* cubic Laves phase Ni2Sc: optB88-vdW magnetization M 0.00 μ_B/atom
* AlCr2C MAX phase (P63/mmc): revPBE (remark: in its own antiferromagnetic order) magnetization M 0.00 μ_B/atom
* Ni (Fm-3m): r2SCAN+D3 magnetization M 0.74 μ_B/atom; vs measured: saturation moment per atom 0.62 μB (0 K)
* L21 GaMnRu2: PBE0 (remark: in its own antiferromagnetic order) magnetization M 0.00 μ_B/atom
* CrAs (Pnma): DFT (PBE) (remark: in its own antiferromagnetic order) magnetization M 0.00 μ_B/atom; vs measured: CrAs (zincblende, F-43m): saturation moment per atom 1.5 μB (film, 300 K, epitaxial on GaAs(001), field in plane, SQUID magnetometry)
* B2 RuZr (Pm-3m): revPBE+D3 magnetization M 0.00 μ_B/atom
* Fe2BP3O12 (P63/m): revTPSS (remark: in its own antiferromagnetic order) magnetization M 0.00 μ_B/atom
* tetragonal USi2: RPBE (remark: in its own antiferromagnetic order) magnetization M 0.00 μ_B/atom
* C15 ZrCo2 (Fd-3m): r2SCAN meta-GGA magnetization M 0.68 μ_B/atom
* CaC2-type GdC2: vdW-DF3-opt2 (remark: in its own antiferromagnetic order) magnetization M 0.00 μ_B/atom
* cubic Gd2O3: optB86b-vdW magnetization M 0.00 μ_B/atom
* δ-MoN (P63mc): r2SCAN meta-GGA magnetization M 0.00 μ_B/atom